DFT results

Formula	Case	Method	Remark	Apparent activation energy relative to the separated reactants [eV]	Energy barrier with respect to the adsorbed state [eV]
clean ruthenium (0001) surface	reaction [S]* + Ru(EtCp)2 → EtCp* + [S]Ru(EtCp) (Ru(EtCp)2 = bis(ethylcyclopentadienyl)ruthenium) at a full inhibitor layer of benzenethiol (bound by PhSH → C6H5* + S* + ½ H2; 1.9 per nm²), cell footprint 1.57 nm²	optB88-vdW//r2SCAN+rVV10	not checked against measurements; from a constrained structure, not a true saddle	1.50	2.51